Hf2TiNbGe2 (space group P-4m2) was studied in PET-OMat-S (machine-learned potential), where its volume equals 18.1 Å^3/atom.